α-cristobalite SiO2(101) with 4.9 single silanols per nm², band of the antisymmetric Si-O stretch of O bonded to two Si (one mode per cell) at the reacting site after the step O-SiH2I* + H2O → O-SiH2(OH)* + HI (earlier: SiH2I2 binds at O-H and loses I as HI), 1.6 nm² cell; r2SCAN+rVV10 (remark: such values missed their lab check in r2SCAN+rVV10; the product may have lower forms); harmonic wavenumber: 1184 cm-1; harmonic wavenumber with D in place of H: 1179 cm-1
a-InGaZnO4 cooled at a rate of 3 × 10¹² K/s, O atom (bonded to 1 In, 1 Ga and 1 Zn; 3.71 Å from the defect) at interstitial H (charge -1; as a hydroxyl; nearest metals Zn at 2.4 Å, Ga at 2.5 Å, In at 2.6 Å, In at 2.7 Å and Zn at 3.0 Å); LAK on r2SCAN geometries (remark: such values missed their lab check; a learned potential made the glass; it may ionize in a larger cell; metals trap two of the electrons, and in HSE06 such forms are almost never as stable as charge +1; includes a lasting rearrangement of the glass); quadrupole coupling C_Q of ¹⁷O: 3.10 MHz